crystal  symmetry  case  theory  remark  result
GaN(10-10), with one OH on each top Ga and one H on each top N  -  etch step *Ga + *NH + HCl(g) + H2O(g) → *Ga-Cl + *NH-H + H2O(g) (HCl splitting its H-Cl bond over Ga and NH, with H2O as the proton's relay), 0.99 nm² cell  HSE06-D3(BJ)//r2SCAN+rVV10  -  calculated gap of the thin slab with its surface states (before the step) 3.84 eV; highest occupied level of the slab (before the step, relative to vacuum) -7.14 eV; lowest unoccupied level of the slab (before the step, relative to vacuum) -3.30 eV; calculated gap of the thin slab with its surface states (at the transition state) 3.85 eV; calculated gap of the thin slab with its surface states (after the step, with any gaseous product gone) 3.83 eV; highest occupied level of the slab (after the step, with any gaseous product gone, relative to vacuum) -7.47 eV
oxygen-vacancy–hydrogen complex near the interface of an amorphous SiO2 film on amorphous InGaZnO4  -  6.4 Å into the amorphous InGaZnO4 from interface 1  r2SCAN meta-GGA  one site in one model; a nearby site is lower; a lower state of another sort isn't counted; a lower structure may be missing; the passivant doesn't stay bonded at the defect; includes a wider rearrangement of the stack; an unsure charge correction; not checked against measurements  binding energy (positive if bound) relative to a free H atom (Fermi level at the VBM of amorphous InGaZnO4) 5.36 eV; binding energy (positive if bound) relative to a free H atom (Fermi level at mid-gap of amorphous InGaZnO4) 4.60 eV; binding energy (positive if bound) relative to a free H atom (Fermi level at the CBM of amorphous InGaZnO4) 3.85 eV
formation of the CF2I⁺/I⁻ ion pair in electron collisions with free CF2I2 molecules  -  -  ωB97M-V//ωB97X-D3(BJ)  not checked against measurements  thermochemical threshold energy at 0 K 7.06 eV
gas-phase reaction Hf(CH3O)(MeCp)2(CH3) → Hf(CH3O)(MeCp)2 + CH3  -  -  ωB97M-V//PBE0-D3(BJ)  not checked against measurements  reaction enthalpy at 298 K 280.3 kJ/mol
short-circuited SrRuO3/BaTiO3/SrRuO3 (001) capacitor with a tetragonal P4mm film and SrO-terminated electrodes  -  13 cation planes thick, ending in TiO2, cubic perovskite SrRuO3 strained to fit the film, abrupt single-domain model  r2SCAN+rVV10  not checked against measurements  out-of-plane zero-field polarization of the structure in the film's middle 16.6 μC/cm²; electric displacement field in the film's middle 15.4 μC/cm²; out-of-plane strain in the film's middle (relative to the bulk at the same in-plane lattice) -1.3 %; mean out-of-plane polar cation-anion offset in the bulk 0.14 Å
antipolar orthorhombic (Pbca) Hf0.5Zr0.5O2 with Mg on 9.38% of the cation sites and compensating vacancies on 4.69% of the O sites  -  stress-free, one quasi-random Zr15Hf14Mg3O61 cell  DFT-LDA  not checked against measurements  energy relative to the polar Pca21 phase -15.7 meV per formula unit
α-cristobalite SiO2(101) with a trimethylsiloxy grafting density of 2.4 nm⁻² and 2.4 OH groups per nm²  -  band of the antisymmetric Si-O stretch of O bonded to two Si (the lower in wavenumber of 2 such; 3 modes per cell), 1.6 nm² cell  rev-vdW-DF2  one of several forms of this termination  mean length of the stretching bonds 1.640 Å
amorphous InGaZnO4 (cooled at 270 K/ps)  -  Ga atom (with a share of the trapped electrons; neighbours O at 1.89, 1.93 and 1.98 Å; nearest metal Zn at 2.56 Å; 1.68 Å from the defect) at an O vacancy (charge 0; the missing O was bonded to 1 In, 1 Ga and 2 Zn; nearest metals Zn at 1.7 Å, Zn at 1.7 Å, Ga at 1.7 Å, In at 2.4 Å and In at 3.4 Å)  LAK on r2SCAN geometries  such values missed their lab check; a learned potential made the glass; includes a lasting rearrangement of the glass  quadrupole coupling C_Q of ⁷¹Ga 34.2 MHz; field-gradient asymmetry η 0.31
wurtzite GaN with Gd on 33.3% of the cation sites  -  stress-free, one quasi-random Ga32Gd16N48 cell, uniform polarization reversal through the layered hexagonal structure  r2SCAN+rVV10  4f levels left out  volume per cation site (at the transition state) 26.77 Å³; c/a ratio (at the transition state) 1.383; calculated band gap (at the transition state) 1.49 eV
SiCl2 on Rh(111) with 15.9 preadsorbed Si atoms per nm²  -  1.01 nm² cell  rev-vdW-DF2  -  shortest bond from adsorbate Si to surface Si 2.40 Å; longest Cl-Si bond length within the adsorbate 2.09 Å
amorphous In-Ga-O with In:Ga = 1:2  -  O atom (bonded to 1 In and 2 Ga; 2.82 Å from the defect) at an O vacancy holding one H (charge +1; as H on metal; the missing O was bonded to 1 In and 3 Ga; nearest metals Ga at 2.1 Å, Ga at 2.1 Å, In at 2.2 Å, Ga at 2.4 Å and Ga at 3.2 Å)  LAK on r2SCAN geometries  such values missed their lab check; a learned potential made the glass  quadrupole coupling C_Q of ¹⁷O 4.66 MHz
aqueous cleavage of the Si-O bond of SiF2-O in the ring SiF2O(SiH2O)4 (a cluster model of SiO2) by acid hydrolysis with H3O⁺  -  3 further explicit waters, etchant at 1 mol/L, an alternative to the lowest path found, associative path  ωB97M-V/C-PCM//B3LYP-D4  this method missed its lab check; probably too high, as the hydronium must stay beside the bond  Gibbs energy barrier at 25 °C (largest rise from the reactants or any minimum reached first) 106.4 kJ/mol
3C-SiC  F-43m  vacancy of C next to interstitial H, 3C polytype, charge 0, spin 1/2, about C2v symmetry, nucleus: C with 4 Si at 1.88 to 1.89 Å, 4.7 Å from the atom with the most spin, mean of 2 alike  HSE06 hybrid DFT  -  principal ¹³C hyperfine value (smallest in size) 6.69 MHz; principal ¹³C hyperfine value (middle in size) 6.73 MHz; principal ¹³C hyperfine value (largest in size) 10.4 MHz; core-polarization part of the isotropic ¹³C hyperfine coupling -1.18 MHz
reaction Mo(PhEt)2(g) + 22 CH3CH2OH(g) → Mo(s) + 22 CH3CHO(g) + 16 CH4(g)  -  PhEt: ethylbenzene  CCSD(T) with measured sublimation enthalpies  -  reaction enthalpy at 298 K 1.60 eV
CO adsorbed on Al-terminated θ-CuAl2(001)  -  -  rev-vdW-DF2  -  shortest bond from adsorbate C to surface Al 2.00 Å; shortest bond from adsorbate C to surface Cu 2.02 Å; shortest bond from adsorbate O to surface Al 1.95 Å; C-O bond length within the adsorbate 1.48 Å
clean (110) surface of GaAs  -  surface Ga atom (bonded to 3 As, and to O of the adsorbate; 0.5 Å below the adsorbate-free surface's top heavy atom) beside intact adsorbed acetic acid, coverage 0.74 per nm²  r2SCAN ΔSCF on r2SCAN+rVV10 geometries  its lab check passed, but had no case like this  core-level Ga 2p3/2 binding-energy shift (relative to the substrate's own line) 0.19 eV; initial-state part of the Ga 2p3/2 shift (relative to the substrate's own line) -0.21 eV; final-state (screening) part of the Ga 2p3/2 shift (relative to the substrate's own line) 0.40 eV
reaction CH3C(C)OH* + O* → CH3C(C)O* + OH* on the Ru(0001) surface  -  -  RPBE//rev-vdW-DF2  not checked against measurements  reaction energy (each species adsorbed separately) 0.68 eV
porous organosilicate glass (SiCOH) with two methyl groups to three Si (modelled as Si27C18O45H54)  -  reaction Si-O + H2O → Si-OH + H-O of one molecule with one Si-O bond, at one 1.63 Å bond picked as typical, with the attacked Si bonded to 3 O and 1 C, and the leaving O to 2 Si at an angle of 134° to the bond  r2SCAN+rVV10  the glass is a bond-switching model  zero-point correction to the energy of the molecule beside the bond before it reacts (relative to the free gas and the empty glass) 0.07 eV; zero-point correction to the transition-state energy (relative to the free gas and the empty glass) 0.01 eV; zero-point correction to the reaction energy (from the free gas and the empty glass) 0.10 eV
amorphous Al2O3 with 7.2 OH per nm²  -  reaction HBpin → B(pin)* + H* (HBpin = pinacolborane), 1.11 nm² cell  HSE06-D3(BJ)//r2SCAN+rVV10  r2SCAN+rVV10 missed its lab check on barriers; includes a surface proton's move; one patch of a glass that a learned potential made; the slab has a lower form  activation barrier (from the adsorbed state) 0.89 eV
Ga2O3 (amorphous)  -  O atom (bonded to 3 Ga; 2.24 Å from the defect) at an O vacancy holding two H (charge 0; as two H on metals; the missing O was bonded to 3 Ga; nearest metals Ga at 1.7 Å, Ga at 1.9 Å, Ga at 2.1 Å, Ga at 2.9 Å and Ga at 3.2 Å)  HSE06 on r2SCAN geometries  such values missed their lab check; a learned potential made the glass  quadrupole coupling C_Q of ¹⁷O 6.75 MHz
bare tungsten(110)  -  reaction [C2H6N]* + HfCl4 → Cl* + [C2H6N]HfCl3 at a full inhibitor layer of bis(dimethylamino)dimethylsilane (bound by SiMe2(NMe2)2 → SiC4H12N* + C2H6N*; 1.3 per nm²), 1.48 nm² cell  r2SCAN+rVV10  not checked against measurements  transition-state energy (relative to the separated reactants) 0.09 eV; activation barrier (from the adsorbed state) 0.54 eV; reaction energy (from the separated reactants to the adsorbed products) -0.51 eV; reaction energy (from the separated reactants to the separated products) 0.11 eV
Al(CH3CH(CH3)O) adsorbed on Al-terminated γ-TiAl(110)  -  -  rev-vdW-DF2  -  net Bader charge on the adsorbate -0.20 e; work function change on adsorption (one adsorbate per 1.37 nm²) -0.20 eV; highest harmonic wavenumber of the adsorbate 3018 cm-1
Ir(acac)(CO)2 adsorbed on Si-terminated IrSi(011) (axes b < a < c) precovered with 6.4 Cl per nm²  -  1.57 nm² cell, acac: acetylacetonate  rev-vdW-DF2  this method missed its lab check on clean surfaces; the surface itself rearranges; the layer rearranges into a higher form than its reference, and a lower one may exist  adsorption energy (negative if bound) -1.24 eV; change in adsorption energy from the clean surface (positive if weaker) 1.52 eV
β-trisilicon tetranitride  P63/m  carbon–oxygen defect pair (CSi–ON), charge -2, spin 1/2, on the N site with 3 Si at a mean 1.74 Å, about C1 symmetry, nucleus: Si with 4 N at 1.72 to 1.74 Å, 2.51 Å from the atom with the most spin  HSE06 hybrid DFT  the isotropic part lacks core polarization  principal ²⁹Si hyperfine value (smallest in size) -8.71 MHz; principal ²⁹Si hyperfine value (middle in size) -10.0 MHz; principal ²⁹Si hyperfine value (largest in size) -12.2 MHz
C (carbon)  Fd-3m  S_C at the (111) intrinsic stacking fault, charge 0, relative to its site in the bulk  HSE06 on r2SCAN geometries (VASP)  not checked against measurements; a lower structure may be missing  site energy (0.3 Å from the fault's middle, in hexagonal stacking) -0.529 eV; site energy (1.8 Å from the fault's middle, in hexagonal stacking) -0.405 eV
isolated Cd⁰–Ba⁰ atom pair  -  lowest electronic state found, positive if the Ba end is positive  scalar-relativistic r2SCAN  -  dipole moment (2.4 Å apart) 7.79 D; dipole moment (2.6 Å apart) 1.74 D; dipole moment (2.8 Å apart) 1.80 D; dipole moment (3 Å apart) 2.01 D; dipole moment (3.25 Å apart) 2.31 D; dipole moment (3.5 Å apart) 0.70 D
isolated Tc⁰–Cd⁰ atom pair  -  lowest electronic state found, head-on collision, by centre-of-mass energy  scalar-relativistic PBE0  not checked against measurements  distance of closest approach (at 1 eV) 2.221 Å; distance of closest approach (at 3 eV) 2.031 Å; distance of closest approach (at 10 eV) 1.763 Å; distance of closest approach (at 30 eV) 1.493 Å; distance of closest approach (at 100 eV) 1.184 Å; distance of closest approach (at 300 eV) 0.931 Å
O interstitial near the amorphous HfO2/amorphous In3GaZn2O8 interface  -  2.8 Å into the amorphous HfO2 from interface 1, bonded to 3 Hf + 1 O at charge +2, bonded to 3 Hf at charge -2  r2SCAN meta-GGA  one site in one model; the glass itself may hold the carrier; includes a wider rearrangement of the stack; the defect moves or rebonds away from this site; the same calculation in HSE06 missed its lab check  transition level above valence band of amorphous In3GaZn2O8 (0/-2) 0.22 eV
a 3-atom W cluster on a free monolayer of MoS2, with one top S in 16 missing  -  unreacted with the surface  DFT (PBEsol)  the same calculation in r2SCAN+rVV10 missed its lab check; rests on an intact structure that is metastable against reacting with the surface; the flat form isn't level  energy of the heaped or upright form less the flat-lying form 0.77 eV
splitting of SiBrN(CH3)2* into N(CH3)2* and SiBr* on the NbSi2(10-12) surface with silicon as the outermost layer  -  -  RPBE//rev-vdW-DF2  not checked against measurements  reaction energy (each species adsorbed separately) -0.41 eV
gaseous Ge(CF3)  -  name: (trifluoromethyl)germanium  ωB97M-V//ωB97X-D3(BJ)  -  ground-state spin multiplicity 2
gaseous FeH(CO)2  -  name: dicarbonylhydridoiron  ωB97M-V without VV10//ωB97X-D3(BJ)  a ground state's spin is unsure  dipole moment 2.63 D